Calculated properties

Crystal	Space group	System	Theory	Remark	Result
wurtzite ZnO	P63mc	Ag on Zn's site next to In on Zn's site, charge +1, spin 1/2, about C1 symmetry, nucleus: Zn with 4 O at 1.96 to 1.99 Å, 3.06 Å from the atom with the most spin	DD-PBE0 on HSE06 geometries	-	eQV_zz/h (⁶⁷Zn) 7.18 MHz; site spin magnetisation (Voronoi-cell integration) 0.004 electrons
thermal ALD of W on W(110) using W(C6H6)2 and H2	-	doses: 10 Pa for 2 s then 100 Pa for 10 s, with 5 s purges	a mean-field microkinetic model on optB88-vdW//rev-vdW-DF2 (worse than guessing on published processes)	this model missed its lab check; the model has no sink for the precursor's carbon, so any that stays limits growth; no growth of W, with solid WC favoured; that may be false, as this functional puts deposition too far uphill; the lack of growth may be false, as a ligand can't leave in the model	net W growth per cycle at 100 °C 0.00 atoms/nm²
chlorinated α-Al2O3(0001), with 5.1 terminal Cl and 5.1 bridging OH per nm²	-	reaction O-H* + SiH3(NiPr2) → O-SiH3* + HNiPr2 (first ligand exchange), 1.37 nm² cell	r2SCAN+rVV10	-	Si–O distance for the bond formed in the reaction, in the product 1.74 angstrom
orthorhombic MgZnO2	Pmc21, No. 26	N_i, alloy with ordered site occupancies	r²SCAN	-	N–O nearest-neighbour bond length for charge +3 1.25 angstrom; N–O nearest-neighbour bond length for charge +2 1.31 angstrom; N–O nearest-neighbour bond length for charge +1 1.28 angstrom; N–O nearest-neighbour bond length for charge 0 1.37 angstrom